Calculated properties

transition-state theory on r²SCAN+rVV10 predicts that tricarbonyl(trimethylenemethane)ruthenium adsorbed on a full inhibitor layer of aniline (bound by aniline → C6H6N* + H*; 1.7 per nm²), less one molecule per cell, on bare a-HfO2 (1.19 nm² cell) (remark: not checked against measurements; one patch of a glass that a learned potential made; the reference layer relaxed to a lower form; with estimated vibrations) has an Arrhenius E_des for intact molecular desorption at 250 °C of 1.07 eV, a log10 of the prefactor of molecular desorption in s⁻¹ at 250 °C of 17.9, a log10 of the first-order rate constant for molecular desorption in s⁻¹ at 150 °C of 5.1, a log10 of the first-order rate constant for molecular desorption in s⁻¹ at 250 °C of 7.6 and a log10 of the first-order rate constant for molecular desorption in s⁻¹ at 350 °C of 9.2. transition-state theory on optB88-vdW//r²SCAN+rVV10 gives the reaction RuO4 → RuO3* + O* on W(110) with a (2×1) array of threefold-coordinated O adatoms at a coverage of 0.5 ML (1.13 nm² cell, gas at 10 Pa) (remark: r2SCAN+rVV10 missed its lab check on sticking probabilities; a higher saddle may lie on the way; a lower path may exist; other bonds change too) a log kb (base 10, backward reaction, s⁻¹) at 250 °C of 10.9. transition-state theory on rev-vdW-DF2//r²SCAN+rVV10 gives tris(acetylacetonato)ruthenium adsorbed on bare Cu(111) (1.48 nm² cell, gas at 10 Pa) (remark: this method missed its lab check on desorption; a lower, reacted state exists) a log10 θeq of the intact molecule at 250 °C, neglecting reactions of -12.1. optB88-vdW//r²SCAN+rVV10 gives (cyclopentadienyl)tris(dimethylamido)hafnium adsorbed on a full inhibitor layer of (dimethylamino)dimethyl(octyl)silane (bound by SiMe2(nOct)(NMe2) + H* → SiC10H23* + C2H7N; 2.8 per nm²), less one molecule per cell, on amorphous SiO2 with 4.1 OH per nm² (1.45 nm² cell) (remark: not checked against measurements; a better pose may have been missed; one patch of a glass that a learned potential made; the reference layer relaxed to a lower form; the slab has a lower form) a ΔE_ads for the molecularly adsorbed state (negative = stable) of -1.22 eV. transition-state theory on optB88-vdW//r²SCAN+rVV10 gives the reaction TiBr4 → TiBr3* + Br* on bare TiN(100) surface (1.16 nm² cell, gas at 10 Pa) (remark: r2SCAN+rVV10 missed its lab check on sticking probabilities) an Arrhenius activation energy at 250 °C, relative to the adsorbed state of 0.96 eV, a log10 of the first-order rate constant for reaction of the adsorbed species, in s⁻¹, at 250 °C of 4.1, a log kb (base 10, backward reaction, s⁻¹) at 250 °C of 11.2 and a log10(r_fwd / s⁻¹) per site at 250 °C, reverse reaction neglected of 3.8. transition-state theory on rev-vdW-DF2//r²SCAN+rVV10 predicts that the reaction CoCp2 → C10H9Co* + H* (by C-H scission; CoCp2 = bis(cyclopentadienyl)cobalt) at a full inhibitor layer of butanethiol (bound by BuSH → C4H9S* + ½ H2; 5.7 per nm²), less one molecule per cell, on bare (0001) face of ruthenium (1.57 nm² cell, gas at 10 Pa) (remark: not checked against measurements; assumes that the H is carried off; the inhibitors move aside, over an unknown barrier; with estimated vibrations) has a log10 of the net turnover frequency in s⁻¹ at 150 °C, neglecting competing reactions of -6.4, a log10 of the net turnover frequency in s⁻¹ at 250 °C, neglecting competing reactions of -5.3 and a log10 of the net turnover frequency in s⁻¹ at 350 °C, neglecting competing reactions of -4.6. RPBE//r²SCAN+rVV10 predicts that the reaction Ru(tmm)(CO)3 → RuC6H6O2* + CO* (Ru(tmm)(CO)3 = tricarbonyl(trimethylenemethane)ruthenium) on Mo(110) with a (2×1) array of threefold-coordinated O adatoms at a coverage of 0.5 ML (1.12 nm² cell) (remark: r2SCAN+rVV10 missed its lab check on barriers) has a saddle-point energy relative to the isolated reactants of 1.65 eV.